| Formula | Symmetry | Theory | Result |
|---|---|---|---|
| tetragonal Zn5Zr4La | P4/mmm, #123 | DFT (r2SCAN) | La 5d PDOS per atom integrated over occupied states 2.7; occupied La 5d band center relative to the Fermi level -1.64 eV; La 4f PDOS per atom integrated over occupied states 0.2; occupied La 4f band center relative to the Fermi level -0.98 eV; Zr 4d PDOS per atom integrated over occupied states 3.5; occupied Zr 4d band center relative to the Fermi level -1.66 eV |
| orthorhombic CuRh2Ca2 | Immm, #71 | DFT (r2SCAN) | Rh 4d PDOS per atom integrated over occupied states 8.7; occupied Rh 4d band center relative to the Fermi level -2.24 eV; Cu 3d PDOS per atom integrated over occupied states 9.8; occupied Cu 3d band center relative to the Fermi level -2.83 eV |
| orthorhombic MoW2Nb3 | Cmmm, #65 | DFT (r2SCAN) | Nb 4d PDOS per atom integrated over occupied states 4.2; occupied Nb 4d band center relative to the Fermi level -2.12 eV; W 5d PDOS per atom integrated over occupied states 4.9; occupied W 5d band center relative to the Fermi level -2.03 eV; Mo 4d PDOS per atom integrated over occupied states 5.3; occupied Mo 4d band center relative to the Fermi level -1.95 eV |
| Cs2NaAuBr6 | I4/mmm | r2SCAN+rVV10 | Cs 5p PDOS per atom integrated over occupied states 6.0; DOS-weighted average of E − E_VBM over occupied Cs 5p states -6.72 eV; Au 5d PDOS per atom integrated over occupied states 9.2; DOS-weighted average of E − E_VBM over occupied Au 5d states -4.01 eV; Br 4p PDOS per atom integrated over occupied states 5.5; DOS-weighted average of E − E_VBM over occupied Br 4p states -1.43 eV |
| La2RuAu3Al4 | P-4m2 | DFT (r2SCAN) | Au 5d PDOS per atom integrated over occupied states 9.5; occupied Au 5d band center relative to the Fermi level -5.61 eV; Al 3p PDOS per atom integrated over occupied states 2.2; occupied Al 3p band center relative to the Fermi level -2.99 eV |
| monoclinic CuO5Se | P21/c, #14 | DFT (r2SCAN) | Cu 3d PDOS per atom integrated over occupied states 9.2; DOS-weighted average of E − E_VBM over occupied Cu 3d states -1.86 eV; Se 4p PDOS per atom integrated over occupied states 2.1; DOS-weighted average of E − E_VBM over occupied Se 4p states -4.94 eV; O 2p PDOS per atom integrated over occupied states 4.5; DOS-weighted average of E − E_VBM over occupied O 2p states -3.88 eV |
| rhombohedral RhSc7Cl12 | R-3, #148 | DFT (r2SCAN) | Sc 3d PDOS per atom integrated over occupied states 1.6; occupied Sc 3d band center relative to the Fermi level -3.07 eV; Rh 4d PDOS per atom integrated over occupied states 8.2; occupied Rh 4d band center relative to the Fermi level -3.40 eV; Cl 3p PDOS per atom integrated over occupied states 5.5; occupied Cl 3p band center relative to the Fermi level -5.93 eV |
| tetragonal Cd2Au4La | I4/mmm, #139 | DFT (r2SCAN) | La 5d PDOS per atom integrated over occupied states 2.4; occupied La 5d band center relative to the Fermi level -2.96 eV; La 4f PDOS per atom integrated over occupied states 0.2; occupied La 4f band center relative to the Fermi level -2.42 eV; Au 5d PDOS per atom integrated over occupied states 9.7; occupied Au 5d band center relative to the Fermi level -4.66 eV |
| monoclinic C7H16B9N | Cc, #9 | r2SCAN+rVV10 | C 2p PDOS per atom integrated over occupied states 2.7; DOS-weighted average of E − E_VBM over occupied C 2p states -5.34 eV; H 1s PDOS per atom integrated over occupied states 0.8; DOS-weighted average of E − E_VBM over occupied H 1s states -4.57 eV; B 2p PDOS per atom integrated over occupied states 2.3; DOS-weighted average of E − E_VBM over occupied B 2p states -3.50 eV |
| orthorhombic PtPd3Ba4 | Pmm2, #25 | DFT (r2SCAN) | Ba 5p PDOS per atom integrated over occupied states 6.0; occupied Ba 5p band center relative to the Fermi level -13.62 eV; Pd 4d PDOS per atom integrated over occupied states 9.7; occupied Pd 4d band center relative to the Fermi level -2.31 eV; Pt 5d PDOS per atom integrated over occupied states 9.5; occupied Pt 5d band center relative to the Fermi level -2.33 eV |
| monoclinic AuPdBi2O6 | P21/c, #14 | DFT (r2SCAN) | Bi 6s PDOS per atom integrated over occupied states 1.8; DOS-weighted average of E − E_VBM over occupied Bi 6s states -9.20 eV; Bi 6p PDOS per atom integrated over occupied states 1.3; DOS-weighted average of E − E_VBM over occupied Bi 6p states -4.36 eV; Pd 4d PDOS per atom integrated over occupied states 8.2; DOS-weighted average of E − E_VBM over occupied Pd 4d states -3.42 eV |
| hexagonal SnTiScN | P63mc, #186 | DFT (r2SCAN) | Sn 5p PDOS per atom integrated over occupied states 2.9; occupied Sn 5p band center relative to the Fermi level -3.52 eV; N 2p PDOS per atom integrated over occupied states 4.2; occupied N 2p band center relative to the Fermi level -5.09 eV |
| orthorhombic In2Ni4YLa | Pmm2, #25 | DFT (r2SCAN) | La 5d PDOS per atom integrated over occupied states 2.5; occupied La 5d band center relative to the Fermi level -2.55 eV; La 4f PDOS per atom integrated over occupied states 0.2; occupied La 4f band center relative to the Fermi level -1.70 eV; Y 4d PDOS per atom integrated over occupied states 2.1; occupied Y 4d band center relative to the Fermi level -2.48 eV |
| monoclinic BaSbBr | P21/m, #11 | r2SCAN+rVV10 | Br 4p PDOS per atom integrated over occupied states 5.8; occupied Br 4p band center relative to the Fermi level -4.72 eV |
| triclinic C20H12F6O4 | P-1, #2 | r2SCAN+rVV10 | C 2p PDOS per atom integrated over occupied states 2.6; DOS-weighted average of E − E_VBM over occupied C 2p states -5.02 eV; H 1s PDOS per atom integrated over occupied states 0.7; DOS-weighted average of E − E_VBM over occupied H 1s states -5.55 eV; O 2p PDOS per atom integrated over occupied states 4.4; DOS-weighted average of E − E_VBM over occupied O 2p states -3.96 eV |
| Sr5Au2N2 | C2/m | r2SCAN+rVV10 | Au 5d PDOS per atom integrated over occupied states 9.9; occupied Au 5d band center relative to the Fermi level -4.62 eV; N 2p PDOS per atom integrated over occupied states 4.8; occupied N 2p band center relative to the Fermi level -1.28 eV |
| monoclinic Mn2K3S4 | C2/c, #15 | r2SCAN+rVV10 | K 3p PDOS per atom integrated over occupied states 6.0; occupied K 3p band center relative to the Fermi level -13.59 eV; Mn 3d PDOS per atom integrated over occupied states 5.3; occupied Mn 3d band center relative to the Fermi level -2.72 eV; S 3p PDOS per atom integrated over occupied states 5.1; occupied S 3p band center relative to the Fermi level -2.40 eV |
| BaPd2PtGa4 | R-3m | DFT (r2SCAN) | Ba 5p PDOS per atom integrated over occupied states 5.9; occupied Ba 5p band center relative to the Fermi level -13.77 eV; Pd 4d PDOS per atom integrated over occupied states 9.3; occupied Pd 4d band center relative to the Fermi level -3.51 eV; Pt 5d PDOS per atom integrated over occupied states 9.0; occupied Pt 5d band center relative to the Fermi level -4.05 eV |
| orthorhombic ZnIrY2 | Amm2, #38 | DFT (r2SCAN) | Y 4d PDOS per atom integrated over occupied states 2.1; occupied Y 4d band center relative to the Fermi level -2.08 eV; Ir 5d PDOS per atom integrated over occupied states 8.2; occupied Ir 5d band center relative to the Fermi level -2.43 eV; Zn 3d PDOS per atom integrated over occupied states 9.9; occupied Zn 3d band center relative to the Fermi level -7.48 eV |
| YNiB4 | I4/mmm | DFT (r2SCAN) | Y 4d PDOS per atom integrated over occupied states 1.9; occupied Y 4d band center relative to the Fermi level -4.02 eV; Ni 3d PDOS per atom integrated over occupied states 8.7; occupied Ni 3d band center relative to the Fermi level -2.77 eV; B 2p PDOS per atom integrated over occupied states 2.6; occupied B 2p band center relative to the Fermi level -4.95 eV |
| rhombohedral Cr6WV2 | R-3, #148 | DFT (r2SCAN) | V 3d PDOS per atom integrated over occupied states 3.9; occupied V 3d band center relative to the Fermi level -1.38 eV; W 5d PDOS per atom integrated over occupied states 5.1; occupied W 5d band center relative to the Fermi level -2.33 eV; Cr 3d PDOS per atom integrated over occupied states 5.1; occupied Cr 3d band center relative to the Fermi level -1.87 eV |
| monoclinic NbAgBaSe4 | P21/m, #11 | r2SCAN+rVV10 | Ag 4d PDOS per atom integrated over occupied states 9.8; DOS-weighted average of E − E_VBM over occupied Ag 4d states -3.51 eV; Ba 5p PDOS per atom integrated over occupied states 6.0; DOS-weighted average of E − E_VBM over occupied Ba 5p states -13.12 eV; Nb 4d PDOS per atom integrated over occupied states 4.0; Se 4p PDOS per atom integrated over occupied states 4.7 |
| monoclinic C12H4F6 | C2/c, #15 | r2SCAN+rVV10 | C 2p PDOS per atom integrated over occupied states 2.6; DOS-weighted average of E − E_VBM over occupied C 2p states -5.24 eV; H 1s PDOS per atom integrated over occupied states 0.7; DOS-weighted average of E − E_VBM over occupied H 1s states -6.07 eV; F 2p PDOS per atom integrated over occupied states 5.3; DOS-weighted average of E − E_VBM over occupied F 2p states -5.90 eV |
| alpha-phosphorus heptasulfide | - | r2SCAN+rVV10 | P 3p PDOS per atom integrated over occupied states 2.9; S 3p PDOS per atom integrated over occupied states 4.4; DOS-weighted average of E − E_VBM over occupied S 3p states -2.65 eV |